Compound; Space group; Case; Functional; Remark; Result
CdSnS2; P63mc; -; GAM; -; computed band gap Eg 1.2 eV
(11-20) Zr2GaC surface; R3m; film 8.2 angstroms in thickness; DFT-r2SCAN; -; E_surf 1.9 J m⁻²
(100) SrAgZn2In surface; Imm2; film 8.7 angstroms in thickness; DFT-HSE06; -; work function φ 3.3 eV
Ge5Si4C; Imm2; substitutional gallium impurity at the silicon site (site 1 of 4), substitution level 1/20; DFT-r2SCAN; -; ΔE_sub 0.0 eV
Mo5Ag2; I4/mmm; In substituting for Ag, 1 in 10; DFT (LDA); doubtful: the cells may differ in a second way, such as a distortion that only some of them made, so their differences needn't come from the stated change; DOS near EF (about ±0.4 eV) 0.732 states/eV per atom
RhPoBr; C2/m; sheet, 3 layers; optB88-vdW; -; IP 5.0 eV
CuAgHPS4; P1; -; optB88-vdW; doubtful: it includes the strain energy of another functional's geometry; formation enthalpy -0.3 eV/atom
(001) WPtAu surface; P4/nmm; film 12.3 angstroms in thickness; DFT-HSE06; -; computed band gap Eg 0.0 eV